First-principles data

VFePdPt (I-4m2, #119) by r2SCAN → V 3d orbital occupancy per atom 3.8, band center ε_3d − E_F of occupied V states -1.98 eV, Fe 3d orbital occupancy per atom 6.5, band center ε_3d − E_F of occupied Fe states -3.28 eV, Pd 4d orbital occupancy per atom 9.3, band center ε_4d − E_F of occupied Pd states -3.70 eV
C7H9CuIN (C2/c, #15) by r2SCAN+rVV10 → C 2p orbital occupancy per atom 2.7, occupied C 2p band center relative to the valence band maximum -6.19 eV, I 5p orbital occupancy per atom 5.5, occupied I 5p band center relative to the valence band maximum -2.99 eV
C12H8F12I2N2 (P-1) by r2SCAN+rVV10 → C 2p orbital occupancy per atom 2.3, occupied C 2p band center relative to the valence band maximum -5.18 eV, H 1s orbital occupancy per atom 0.7, occupied H 1s band center relative to the valence band maximum -4.25 eV, N 2p orbital occupancy per atom 3.6, occupied N 2p band center relative to the valence band maximum -2.22 eV
Rb2Sc2PaS6 (C2/m, #12) by r2SCAN+rVV10 → Rb 4p orbital occupancy per atom 6.0, occupied Rb 4p band center relative to the valence band maximum -12.28 eV, Sc 3d orbital occupancy per atom 1.6, Pa 6d orbital occupancy per atom 2.4, Pa 5f orbital occupancy per atom 1.8, occupied Pa 5f band center relative to the valence band maximum -1.43 eV
DyCoGa5 (P4/mmm) by r2SCAN → Dy 5d orbital occupancy per atom 2.6, band center ε_5d − E_F of occupied Dy states -3.05 eV, Co 3d orbital occupancy per atom 8.0, band center ε_3d − E_F of occupied Co states -1.83 eV, Ga 4s orbital occupancy per atom 1.1, band center ε_4s − E_F of occupied Ga states -6.63 eV
Ac2MnScS6 (P2_1/c, #14) by r2SCAN → Mn 3d orbital occupancy per atom 5.3, occupied Mn 3d band center relative to the valence band maximum -3.30 eV, Sc 3d orbital occupancy per atom 1.6, Ac 6d orbital occupancy per atom 1.8, Ac 5f orbital occupancy per atom 0.5, occupied Ac 5f band center relative to the valence band maximum -2.80 eV
K6FeS4 (P6_3mc, #186) by r2SCAN+rVV10 → K 3p orbital occupancy per atom 6.0, occupied K 3p band center relative to the valence band maximum -15.16 eV, Fe 3d orbital occupancy per atom 6.4, occupied Fe 3d band center relative to the valence band maximum -3.31 eV, S 3p orbital occupancy per atom 5.3, occupied S 3p band center relative to the valence band maximum -2.87 eV
La3Co4Ga4 (I-43m) by r2SCAN → La 5d orbital occupancy per atom 2.3, band center ε_5d − E_F of occupied La states -2.26 eV, La 4f orbital occupancy per atom 0.2, band center ε_4f − E_F of occupied La states -1.26 eV, Co 3d orbital occupancy per atom 7.8, band center ε_3d − E_F of occupied Co states -1.91 eV
Nb3SIBr6 (P3m1) by r2SCAN+rVV10 → Nb 4d orbital occupancy per atom 4.0, occupied Nb 4d band center relative to the valence band maximum -2.49 eV, S 3p orbital occupancy per atom 4.3, occupied S 3p band center relative to the valence band maximum -3.08 eV, I 5p orbital occupancy per atom 5.2, occupied I 5p band center relative to the valence band maximum -2.71 eV
Ag2Cr2AsS6 (C2/m, #12) by r2SCAN → As 4p orbital occupancy per atom 2.6, S 3p orbital occupancy per atom 4.6, occupied S 3p band center relative to the valence band maximum -3.28 eV
Mn3Cl7F (Cm, #8) by r2SCAN+U+rVV10 → Mn 3d orbital occupancy per atom 5.1, band center ε_3d − E_F of occupied Mn states -3.76 eV, Cl 3p orbital occupancy per atom 5.5, band center ε_3p − E_F of occupied Cl states -2.71 eV, F 2p orbital occupancy per atom 5.7, band center ε_2p − E_F of occupied F states -4.58 eV
RbCuAuBr6 (P1) by r2SCAN+U+rVV10 → Br 4p orbital occupancy per atom 5.4, occupied Br 4p band center relative to the valence band maximum -1.80 eV
HfCu4Zn4 (I4/mmm, #139) by r2SCAN → Hf 5d orbital occupancy per atom 3.7, band center ε_5d − E_F of occupied Hf states -2.50 eV, Cu 3d orbital occupancy per atom 9.7, band center ε_3d − E_F of occupied Cu states -3.38 eV, Zn 3d orbital occupancy per atom 10, band center ε_3d − E_F of occupied Zn states -7.67 eV
RhPtSb4 (P21/c) by r2SCAN → Sb 5p orbital occupancy per atom 3.2, band center ε_5p − E_F of occupied Sb states -2.96 eV
Mn5Sn (Cmmm) by r2SCAN → Mn 3d orbital occupancy per atom 5.6, band center ε_3d − E_F of occupied Mn states -3.46 eV, Sn 5s orbital occupancy per atom 1.6, band center ε_5s − E_F of occupied Sn states -8.23 eV, Sn 5p orbital occupancy per atom 3.7, band center ε_5p − E_F of occupied Sn states -3.55 eV
SrLa4Zn5 (P4/mmm) by r2SCAN → La 5d orbital occupancy per atom 2.7, band center ε_5d − E_F of occupied La states -1.55 eV, La 4f orbital occupancy per atom 0.2, band center ε_4f − E_F of occupied La states -0.93 eV, Zn 3d orbital occupancy per atom 10, band center ε_3d − E_F of occupied Zn states -7.18 eV
PTeS3 (P21/c) by r2SCAN+rVV10 → P 3p orbital occupancy per atom 2.9, Te 5s orbital occupancy per atom 1.9, occupied Te 5s band center relative to the valence band maximum -10.82 eV, Te 5p orbital occupancy per atom 3.6, occupied Te 5p band center relative to the valence band maximum -2.91 eV, S 3p orbital occupancy per atom 4.4
CaCu4Ag8 (I4/mmm) by r2SCAN → Cu 3d orbital occupancy per atom 9.8, band center ε_3d − E_F of occupied Cu states -2.64 eV, Ag 4d orbital occupancy per atom 9.9, band center ε_4d − E_F of occupied Ag states -5.00 eV
CaRh2Cu4 (I4/mmm, #139) by r2SCAN → Rh 4d orbital occupancy per atom 8.5, band center ε_4d − E_F of occupied Rh states -2.63 eV, Cu 3d orbital occupancy per atom 9.8, band center ε_3d − E_F of occupied Cu states -2.87 eV
Yb3Cu4Si4 (Immm, #71) by r2SCAN → Si 3p orbital occupancy per atom 3.1, band center ε_3p − E_F of occupied Si states -2.78 eV
HfCoRhSn (F-43m) by r2SCAN → Hf 5d orbital occupancy per atom 3.1, band center ε_5d − E_F of occupied Hf states -3.15 eV, Co 3d orbital occupancy per atom 7.8, band center ε_3d − E_F of occupied Co states -2.60 eV, Rh 4d orbital occupancy per atom 8.4, band center ε_4d − E_F of occupied Rh states -3.33 eV
Ba2ScPd4Sn3 (P-4m2, #115) by r2SCAN → Ba 5p orbital occupancy per atom 6.0, band center ε_5p − E_F of occupied Ba states -13.49 eV, Sc 3d orbital occupancy per atom 1.7, band center ε_3d − E_F of occupied Sc states -1.98 eV, Pd 4d orbital occupancy per atom 9.4, band center ε_4d − E_F of occupied Pd states -3.19 eV
Ba2Pt4Sb3As (P-4m2) by r2SCAN → Sb 5p orbital occupancy per atom 3.6, band center ε_5p − E_F of occupied Sb states -3.66 eV, As 4s orbital occupancy per atom 1.8, band center ε_4s − E_F of occupied As states -11.07 eV, As 4p orbital occupancy per atom 3.7, band center ε_4p − E_F of occupied As states -3.70 eV
C7H7AsO4 (P2_1/c, #14) by r2SCAN+rVV10 → C 2p orbital occupancy per atom 2.7, occupied C 2p band center relative to the valence band maximum -4.34 eV, H 1s orbital occupancy per atom 0.6, occupied H 1s band center relative to the valence band maximum -5.80 eV, As 4s orbital occupancy per atom 1.5, occupied As 4s band center relative to the valence band maximum -7.93 eV
CeEuNi2Sn4 (Amm2) by r2SCAN → Ce 5d orbital occupancy per atom 2.2, band center ε_5d − E_F of occupied Ce states -2.30 eV, Ce 4f orbital occupancy per atom 1.2, band center ε_4f − E_F of occupied Ce states -0.47 eV, Eu 5d orbital occupancy per atom 1.8, band center ε_5d − E_F of occupied Eu states -2.88 eV
Pd2Zn (P2/m, #10) by r2SCAN → Pd 4d orbital occupancy per atom 9.5, band center ε_4d − E_F of occupied Pd states -2.70 eV, Zn 3d orbital occupancy per atom 10, band center ε_3d − E_F of occupied Zn states -7.12 eV
BaRh2GeAs (I4mm) by r2SCAN → Ba 5p orbital occupancy per atom 6.0, band center ε_5p − E_F of occupied Ba states -14.29 eV, Rh 4d orbital occupancy per atom 8.3, band center ε_4d − E_F of occupied Rh states -3.19 eV, Ge 4s orbital occupancy per atom 1.6, band center ε_4s − E_F of occupied Ge states -9.05 eV
Hf2IrPd (Fm-3m, #225) by r2SCAN → Hf 5d orbital occupancy per atom 2.9, band center ε_5d − E_F of occupied Hf states -3.29 eV, Ir 5d orbital occupancy per atom 7.9, band center ε_5d − E_F of occupied Ir states -3.66 eV, Pd 4d orbital occupancy per atom 9.2, band center ε_4d − E_F of occupied Pd states -4.12 eV
BiMnSnO6 (Pc) by r2SCAN+U → Sn 5s orbital occupancy per atom 0.6, band center ε_5s − E_F of occupied Sn states -7.53 eV, Sn 5p orbital occupancy per atom 0.8, band center ε_5p − E_F of occupied Sn states -5.05 eV, O 2p orbital occupancy per atom 5.0, band center ε_2p − E_F of occupied O states -3.58 eV
Ba2Mg4Zn3In (P-4m2, #115) by r2SCAN → Ba 5p orbital occupancy per atom 6.0, band center ε_5p − E_F of occupied Ba states -13.83 eV, Zn 3d orbital occupancy per atom 10, band center ε_3d − E_F of occupied Zn states -7.25 eV, In 5s orbital occupancy per atom 1.7, band center ε_5s − E_F of occupied In states -5.29 eV
LaCu3Ga2 (P6_3/mmc, #194) by r2SCAN → Ga 4s orbital occupancy per atom 1.3, band center ε_4s − E_F of occupied Ga states -6.48 eV, Ga 4p orbital occupancy per atom 2.5, band center ε_4p − E_F of occupied Ga states -2.65 eV
dicesium lithium hexacyanochromate(III) (P2_1/c, #14) by r2SCAN → Cs 5p orbital occupancy per atom 6.0, occupied Cs 5p band center relative to the valence band maximum -6.58 eV, Cr 3d orbital occupancy per atom 4.6, occupied Cr 3d band center relative to the valence band maximum -1.58 eV, C 2p orbital occupancy per atom 2.5, occupied C 2p band center relative to the valence band maximum -2.62 eV